DFT results

compound	system	theory	closest H(ads)–Ru(surf) contact [Å]
atomic H adsorbed on Al-terminated RuAl(100) precovered with 3.7 I per nm²	1.07 nm² cell	rev-vdW-DF2	1.67